First-principles data

Q: What does HISS give for a Ge dangling bond (backed by two Si and one Ge) with Sb in place of the Ge near the interface of SiO2 on relaxed Si0.5Ge0.5(001) (0.9 Å into the Si0.5Ge0.5 from interface 1) (remark: one site in one model; one charge is only metastable; the same calculation in HSE06 missed its lab check)?
A: The +1/0 CTL relative to the Si₀.₅Ge₀.₅ VBM is -1.26 eV.

Q: What does TASK give for a Si dangling bond (backed by one Ge, one O and one Si) with As in place of the Si near the interface of HfO2/SiO2 on Si0.5Ge0.5(001) strained to Si (0.6 Å into the Si0.5Ge0.5 from interface 1, the upper (001) face of Si0.5Ge0.5 against SiO2) (remark: one site in one model; a metastable level in HSE06; the same calculation in HSE06 missed its lab check)?
A: The 0/-1 CTL relative to the Si₀.₅Ge₀.₅ VBM is 0.46 eV and the -1/-2 CTL relative to the Si₀.₅Ge₀.₅ VBM is 0.66 eV.